{"formula": "bare Ru(10-10)", "case": "ordered monolayer of the phosphonic acid C4H11O3P (R-PO(OH)2 → RPO3H* + ½ H2, R = butyl), 4.36 molecules per nm², 1 per cell", "xc": "BEEF-vdW on rev-vdW-DF2 geometries", "remark": "not checked against measurements", "energy change per molecule on reaction of the gas with the uncoated surface (negative if energy is released) [eV]": -2.21, "bare-substrate work function [eV]": 4.96}
{"formula": "Si3H8* → SiH3SiH2SiH2* + H* step on a CoSi(100) slab with Co/Si termination and 3.2 Me-amd per nm² already adsorbed", "case": "1.56 nm² cell, Me-amd: N,N'-dimethylacetamidinate", "xc": "rev-vdW-DF2", "remark": "this method missed its lab check on clean surfaces' barriers; the layer rearranges into a lower form than its reference; the layer has a lower arrangement that the search missed", "reverse reaction barrier with respect to separately adsorbed products [eV]": 0.84}
{"formula": "clean TiN(100) surface", "case": "C atom (in C4H10AlO; bonded to 3 H and Al) of the adsorbed product of the step AlMe2(OiPr) → AlMe(OiPr)* + Me*, at a coverage of 0.86/nm²", "xc": "r²SCAN+rVV10", "remark": "the program warned about the relaxation's electronic state; the product may have lower forms", "smallest bond length d(C–H) [Å]": 1.09, "C-H bond length (max) [Å]": 1.10, "d_C-Al [Å]": 1.95, "height above the topmost non-hydrogen atom of the adsorbate-free surface [Å]": 2.9}
{"formula": "Si–P bond cleavage of the SiF3–PH2 cluster (P-doped Si model) by HF2⁻ in water", "case": "3 additional explicit water molecules, 1 M etchant, associative mechanism", "xc": "LC-ωPBE-D3(BJ)/SMD//B3LYP-D4", "remark": "this method missed its lab check; in ωB97M-V/SMD it lies below a neighboring minimum, so is no barrier from that side", "G_rel of the 4th TS (Si–P bond-breaking step, 25 °C, separated reactants as reference) [kJ mol⁻¹]": -96.0}
{"formula": "amorphous oxide of Ga and Zn in the atomic ratio 5:1", "case": "O atom (bonded to 3 Ga; 2.85 Å from the defect) at an O vacancy holding one H (charge +1; as H on metal; the missing O was bonded to 3 Ga; nearest metals Ga at 1.7 Å, Ga at 2.7 Å, Ga at 2.8 Å, Ga at 3.1 Å and Ga at 3.4 Å)", "xc": "HSE06 on r²SCAN geometries", "remark": "such values missed their lab check; a learned potential made the glass", "¹⁷O quadrupolar coupling constant C_Q [MHz]": 6.63}
{"formula": "4-atom Fe cluster on CH3-covered Si(111) with full coverage of one CH3 on each top-layer Si atom", "case": "lowest-lying isomer found, unreacted with the support", "xc": "r²SCAN+rVV10", "remark": "this method missed its lab check; may include a change of the surface itself; an atom lies within the surface; the lowest form lies wholly beneath the top layer; the flat form isn't level", "energy per atom to break the cluster up completely into isolated adatoms on the surface [eV]": 0.19, "dissociation energy for loss of one atom as an isolated adatom [eV]": 0.32, "E_form per atom (vs. bulk metal) [eV]": 1.48, "mean adsorption energy per atom relative to free atoms (positive = exothermic) [eV]": 3.40, "energy to split into supported clusters of 2 and 2 atoms [eV]": 0.35}
{"formula": "4H-SiC", "case": "substitutional cadmium impurity at the silicon site, 4H structure, defect on Si_h with net charge +1 and 3 unpaired electrons, carrier scattering not included, 1e20 defects per cm³, mean over crystal directions", "xc": "HSE06 (partly with r²SCAN force constants) + T-matrix and Boltzmann transport", "remark": "the same calculation in r2SCAN missed its lab check on dopants that give free carriers; the defect's scattering is probably a little low; leaves out scattering by the defect's spin or reorientation; from a small supercell, whose images affect the defect strongly", "suppression of the phonon thermal conductivity at 300 K [%]": 66, "excess thermal resistivity at 300 K [m K/kW]": 4.1}
{"formula": "NiSi", "sg": "Pnma", "case": "As–C complex, with As substituting for Si and C sitting off-center in the Ni vacancy,, MnP-type, supercell with 96 lattice sites, 1.97 Å apart after relaxation, sites 2.26 Å apart in the perfect lattice, no host neighbours in common, C next to 3 Si and 1 Ni atoms", "xc": "RPBE on rescaled r²SCAN geometries", "remark": "not checked against measurements; may include binding to the vacancy beside C; the interaction reaches far, so further shells and periodic images may matter", "binding energy of the complex (positive if association is favoured) [eV]": -0.036}
{"formula": "cubic Y2O3", "sg": "Ia-3", "case": "interstitial hydrogen neighboring a substitutional calcium impurity at the yttrium site, charge -1, spin 1/2, on the Y site with 6 O at a mean 2.28 Å, about C1 symmetry, nucleus: Y with 6 O at 2.24 to 2.33 Å and 1 H at 2.32 Å, 2.32 Å from the atom with the most spin", "xc": "DD-PBE0 on HSE06 geometries", "remark": "this charge is never the stable one", "net spin within the atom's Voronoi cell [electrons]": -0.005}
{"formula": "alpha-Al2O3", "sg": "R-3c", "case": "substitutional silicon impurity at the aluminum site neighboring a substitutional hafnium impurity at the aluminum site, charge -1, spin 1/2, about C3 symmetry, nucleus: Si with 3 O at 1.87 Å, part of the defect and with the most spin", "xc": "PBEsol on HSE06 geometries", "remark": "this charge is never the stable one", "net spin within the atom's Voronoi cell [electrons]": 0.444}
{"formula": "non-crystalline InGaZnO4 formed by cooling at 3 kelvin per picosecond", "case": "In atom (bonded to 6 O; to 5 O without the defect; 2.85 Å from the defect) at interstitial H (charge -1; as a hydroxyl; nearest metals Ga at 2.4 Å, Zn at 2.4 Å, In at 2.5 Å, In at 2.8 Å and Ga at 3.3 Å)", "xc": "DFT-r2SCAN", "remark": "not checked against measurements; a learned potential made the glass; it may ionize in a larger cell; metals trap two of the electrons, and in HSE06 such forms are almost never as stable as charge +1; includes a lasting rearrangement of the glass; without the cell's charged background, about 0.2 eV higher per unit of positive charge; with the core hole its sign may differ", "initial-state In 1s core-level binding energy shift relative to the In average in the defect-free film [eV]": 0.21, "ΔEB(In 1s, initial state) with respect to the same site in the defect-free cell [eV]": 0.00}
{"formula": "surface reaction SiBr2Cl(ads) → SiBr2(ads) + Cl(ads) on ScSi(010) with mixed Sc/Si termination (c < a < b)", "xc": "r²SCAN+rVV10//rev-vdW-DF2", "remark": "the same calculation in rev-vdW-DF2 missed its lab check; the barrier may be too low, as DFT didn't follow the whole path", "Ea from the adsorbed reactant [eV]": 0.12}
{"formula": "the gas-phase addition MoO2Cl2 + H2S → MoO(OH)(SH)Cl2", "xc": "ωB97M-V//ωB97X-D3(BJ)", "Eckart transmission coefficient for the highest-energy transition state at 100 °C": 5.9, "Eckart transmission coefficient for the highest-energy transition state at 200 °C": 2.7, "Eckart transmission coefficient for the highest-energy transition state at 300 °C": 1.9, "Eckart transmission coefficient for the highest-energy transition state at 400 °C": 1.6}
{"formula": "interstitial O near the interface of HfO2/SiO2 on Si0.5Ge0.5(001) strained to Si", "case": "0.1 Å into the amorphous SiO2 from interface 1, the upper (001) face of Si0.5Ge0.5 against SiO2, bonded to 2 Si at charge 0, bonded to 2 Si at charge -2", "xc": "DFT-r2SCAN", "remark": "one site in one model; the defect moves or rebonds away from this site; not converged with the cell's size; the same calculation in HSE06 missed its lab check", "effective U for charge state -1 [eV]": -0.38}
{"formula": "polar Pca2₁ phase of ZrO2 with 3.12 cat.% Ge and 3.12 cat.% Sn", "case": "mechanically free, single Zr30GeSnO64 SQS, monodomain, long axis as 1, polarization as 3, sign of P taken from the fluorite reference", "xc": "r²SCAN+rVV10", "remark": "not checked against measurements", "piezoelectric constant e33 [C m⁻²]": -2.01, "piezoelectric constant e31 [C m⁻²]": -2.45, "piezoelectric constant e32 [C m⁻²]": -2.20, "piezoelectric constant e15 [C m⁻²]": -0.37, "piezoelectric constant e24 [C m⁻²]": 0.79}
{"formula": "a-SiO2 (4.1 OH/nm²)", "case": "band of the O-H stretch of hydrogen-bonded OH bonded to Si (one mode per cell) at the reacting site before the step O-H* + (O)2MoCl3* → (O)3MoCl2* + HCl (earlier: MoCl5 binds at O-H and loses Cl as HCl, then the grafted group loses Cl as HCl to another O-H), slab model with a cell area of 1.5 nm²", "xc": "rev-vdW-DF2", "remark": "not checked against measurements; one small patch, and a learned potential made the glass", "per-cell infrared absorption intensity for light polarized normal to the surface [km/mol]": 14}
{"formula": "a-InGaZnO (In:Ga:Zn = 2:1:3)", "case": "Ga atom (neighbours O at 1.83, 1.93 and 1.93 Å; H at 1.59 Å; nearest metal Zn at 2.80 Å; 1.59 Å from the defect) at an O vacancy holding one H (charge -1; as H on metal; the missing O was bonded to 2 In and 1 Ga; nearest metals Ga at 2.0 Å, In at 2.4 Å, In at 2.4 Å, Zn at 3.1 Å and Ga at 3.1 Å)", "xc": "HSE06 ΔSCF on r²SCAN geometries", "remark": "not checked against measurements; a learned potential made the glass; it may ionize in a larger cell; metals trap two of the electrons, and in HSE06 such forms are almost never as stable as charge +1; includes a lasting rearrangement of the glass; without the cell's charged background, about 0.2 eV higher per unit of positive charge", "gallium 2p core-level binding energy minus its mean value in the film without defects [eV]": -0.25}
{"formula": "tetragonal P4mm PbZr0.5Ti0.5O3(001) slab between two Ni-terminated NiAl(001) contacts held at the same potential", "case": "17 cation planes thick, ending in PbO, ordered alloy, CsCl-type NiAl strained to fit the film, abrupt single-domain model, planes counted from the interface that the polarization points away from", "xc": "r²SCAN+rVV10", "remark": "not checked against measurements", "electronic density of states D(EF) in cation layer 1 [per eV per cation]": 0.054, "electronic density of states D(EF) in cation layer 2 [per eV per cation]": 0.020, "electronic density of states D(EF) in cation layer 3 [per eV per cation]": 0.00085, "electronic density of states D(EF) in cation layer 4 [per eV per cation]": 0.00052, "electronic density of states D(EF) in cation layer 5 [per eV per cation]": 4.4e-05, "electronic density of states D(EF) in cation layer 6 [per eV per cation]": 2.9e-05}
{"formula": "surface-hydroxylated anatase TiO2(001) (4.7 OH_t/nm²)", "case": "Ti atom (in F3Ti; bonded to 3 F, and to 2 O of the surface) of the adsorbed product of the step O-H* + TiF4 → O-TiF3* + HF, at a coverage of 0.78/nm²", "xc": "r²SCAN ΔSCF on r²SCAN+rVV10 geometries", "remark": "not checked against measurements; the real surface's full reconstruction is left out; the product may have lower forms; less sure, as electrons probably drifted into a level that the hole pulls down; less sure for a transition metal in a compound", "XPS chemical shift of Ti 2p3/2 vs. Ti bonded to 4 F in TiF4(g) [eV]": -3.25, "Ti 2p3/2 BE shift due to final-state effects, referenced to Ti with 4 bonded F neighbors in TiF4 vapor [eV]": -2.31}
{"formula": "antipolar o-HfO2 (Pbca) with 6.25% of cation sites occupied by Y and 6.25% by V", "case": "zero pressure, one Hf28Y2V2O64 SQS", "xc": "DFT-PBEsol", "remark": "not checked against measurements", "calculated bandgap (counting any defect levels) [eV]": 1.71}
{"formula": "subsurface interstitial F under the Ru/Si-terminated CsCl-type RuSi(110) surface", "case": "1.4 F atoms/nm², most stable site 2.15 to 4.3 Å deep", "xc": "rev-vdW-DF2", "largest atomic displacement in the host lattice [Å]": 1.10, "lattice distortion energy of the host [eV]": 2.87}
{"formula": "a-InGaZnO (In:Ga:Zn = 1:4:1)", "case": "O atom (bonded to 2 In, 1 Ga and 1 Zn; to 1 In, 1 Ga and 1 Zn without the defect; 2.54 Å from the defect) at an O vacancy with one H 2.0 Å away (charge -1; as H on metal; the missing O was bonded to 1 In and 2 Ga; the metals nearest to the vacant site are Ga at 1.5 Å, In at 1.6 Å, Ga at 2.3 Å, Ga at 3.3 Å and Zn at 3.6 Å)", "xc": "DFT-r2SCAN", "remark": "not checked against measurements; a learned potential made the glass; metals trap two of the electrons, and in HSE06 such forms are almost never as stable as charge +1; without the cell's charged background, about 0.2 eV higher per unit of positive charge; with the core hole its sign may differ", "initial-state O 1s core-level binding energy shift relative to the O average in the defect-free film [eV]": -0.12, "ΔEB(O 1s, initial state) with respect to the same site in the defect-free cell [eV]": 0.04}
{"formula": "cleavage of Al(C2H5)F2* into Al(C2H5)F* + F* on a D0₂₃ ZrAl3(110) slab terminated by Al", "xc": "r²SCAN+rVV10//rev-vdW-DF2", "remark": "this method puts whole depositions too far uphill", "surface reaction energy ΔE, each adsorbate in its own cell [eV]": 0.29}
{"formula": "reaction Si2Cl6* → 2 SiCl3* on Si-terminated tetragonal MoSi2(112) precovered with 3.0 (Cp) per nm²", "case": "periodic surface cell of 1.65 square nanometres", "xc": "harmonic transition-state theory on RPBE//rev-vdW-DF2", "remark": "the surface itself rearranges; the layer rearranges into a higher form than its reference, and a lower one may exist; the search may have missed a lower arrangement of the layer; DFT didn't follow the whole path; may be too fast, as any rise to the separated fragments isn't counted; further bonds break past the saddle", "decadic logarithm of the reactive sticking coefficient at 300 °C in the absence of blocking by the layer": -40.5}
{"formula": "polar Pca2₁ phase of Hf0.5Zr0.5O2 with 6.25 cat.% Sn", "case": "biaxially strained (-2%) (111) film, single Hf15Zr15Sn2O64 SQS, coherent polarization reversal through the tetragonal structure", "xc": "DFT (LDA)", "remark": "not checked against measurements", "energy barrier to polarisation reversal, ΔEb [meV per formula unit]": 44.8, "energy offset of the reversed-polarization state from the starting state, without dopant migration [meV per formula unit]": -1.3, "spontaneous polarization Ps (half the switched charge along c) [μC/cm2]": 59.4}
{"formula": "hydroxylated β-Ga2O3(010), with 5.8 terminal OH and 5.8 bridging OH per nm²", "case": "reaction O-H* + ZrCl4 → O-ZrCl3* + HCl (first ligand exchange), 1.37 nm² cell", "xc": "RPBE//r²SCAN+rVV10", "remark": "r2SCAN+rVV10 missed its lab check on barriers; other bonds change too; the path ends above the lowest product, and the step's own rise may be far lower", "ΔE‡_overall, largest rise from any state to a subsequent one, desorption step included [eV]": 1.11}
{"formula": "ferroelectric orthorhombic HfO2", "case": "interstitial hydrogen neighboring a substitutional titanium impurity at the hafnium site, charge -3, spin 1, about C1 symmetry, nucleus: Ti with 7 O at 2.18 to 2.41 Å, part of the defect and with the most spin", "xc": "DFT-HSE06", "remark": "transition-metal guests' couplings missed their lab check; much of the isotropic part may be the PAW potential's error; the electron may be partly the host's own; the orbital term is left out, and may be large", "⁴⁷Ti principal hyperfine coupling constant (smallest in magnitude) [MHz]": 37.8, "principal titanium-47 hyperfine parameter of intermediate magnitude [MHz]": 42.4, "⁴⁷Ti hyperfine matrix eigenvalue with the largest absolute value [MHz]": 45.3, "core-polarization contribution to the ⁴⁷Ti isotropic hyperfine coupling [MHz]": 52.0}
{"formula": "Ni substituting for Ru at the coincidence interface of RuAl(110) with Ti-terminated TiN(111)", "case": "most stable site, one solute atom per 1.64 nm², matched at 13:21 surface cells, rotated by 11.3°, TiN strained by 1.7% and -1.2%", "xc": "DFT-r2SCAN", "remark": "an idealized interface, with no sites tried inside the TiN", "distance between the nickel solute and its closest aluminum neighbor [Å]": 2.43, "distance between the nickel solute and its closest ruthenium neighbor [Å]": 2.83, "Bader partial charge of the Ni impurity atom [e]": -1.27, "volume of the Voronoi polyhedron around the Ni solute [Å³]": 12.8}
{"formula": "stibnite Sb2S3", "sg": "Pnma", "case": "substitutional iodine impurity at the sulfur site, 4c Wyckoff site, 3 Sb neighbors, mean distance 2.63 Å", "xc": "DFT-HSE06", "shortest I–Sb bond length, q = +1 [Å]": 3.02, "displacement of I from the lattice site in charge state +1 [Å]": 0.36, "shortest I–Sb bond length, q = -1 [Å]": 3.07, "displacement of I from the lattice site in charge state -1 [Å]": 0.37}
{"formula": "cubic Sc2O3", "sg": "Ia-3", "case": "Mg on Sc's site next to N on O's site, charge 0, on the Sc site with 6 O at 2.08 to 2.16 Å, atom: Sc with 1 N at 2.04 Å and 5 O at 2.05 to 2.13 Å, 2.0 Å from the defect", "xc": "r²SCAN ΔSCF", "remark": "such values missed their lab check, which had only other elements", "Sc 2p XPS chemical shift vs. the equivalent site in the defect-free crystal [eV]": -0.94, "Sc 2p core-level shift with respect to the site-averaged pristine bulk value [eV]": -0.97, "initial-state component of the scandium 2p XPS chemical shift, referenced to the same crystallographic site in the defect-free host [eV]": -0.80, "ΔEB(Sc 2p) due to final-state effects (vs. the same site in the pristine host) [eV]": -0.14}
{"formula": "amorphous oxide of In and Ga in the atomic ratio 3:1", "case": "Ga atom (bonded to 5 O; 3.57 Å from the defect) at interstitial H (charge +1; as a hydroxyl; nearest metals In at 2.5 Å, In at 2.7 Å, In at 2.9 Å, In at 3.2 Å and In at 3.3 Å)", "xc": "DFT-r2SCAN", "remark": "not checked against measurements; a learned potential made the glass; without the cell's charged background, about 0.2 eV higher per unit of positive charge; with the core hole its sign may differ", "initial-state Ga 1s core-level binding energy shift relative to the Ga average in the defect-free film [eV]": 0.03, "ΔEB(Ga 1s, initial state) with respect to the same site in the defect-free cell [eV]": -0.04}
{"formula": "h-BN", "case": "substitutional silicon impurity at the boron site neighboring a substitutional carbon impurity at the boron site, at the measured lattice, charge 0, atom: C with 3 N at 1.33 to 1.40 Å, part of the defect", "xc": "DFT-r2SCAN", "net Bader charge on C in the ground state [e]": 1.62}